Computed values

| formula | case | method | remark | initial-state energy on the reaction path, measured from the bare neutral dangling bond and isolated H2 [eV] | TS energy referenced to the separated reactants, neutral dangling bond and gas-phase H2 [eV] | ΔE_FS vs. DB⁰ + H2(g) [eV] | asymptotic reaction energy (separated reactants to separated products) [eV] |
|---|---|---|---|---|---|---|---|
| interface between SiO2 and Si(110) | Si dangling bond (backed by three Si, a centre of the Pb family) near the interface, 0.8 Å into the Si from interface 2, total charge 0, reaction: Si• + H2 → Si-H + H | r2SCAN meta-GGA | one path at one site in one model; the released atom ends up bonded, not free; the same calculation in HSE06 missed its lab check | 0.15 | 1.14 | 0.83 | 1.34 |